Simulation summary

According to r2SCAN meta-GGA, SrPd₂Ge₄ [C2/m] has an energy of formation of -0.4 eV per atom.
According to r2SCAN meta-GGA, Hf₅B₂ [Cmc2₁] has a net moment of 0.0 μB per atom.
At the HSE06 hybrid DFT level, CsH [Pm3̄m] shows a calculated band gap of 3.6 eV. Experiment gives CsH (Fm-3m) a band gap of 4.4 eV (at zero pressure).
According to r2SCAN+rVV10, CsAgCuF₆ [C2/c] has a volume of 16 Å³ per atom.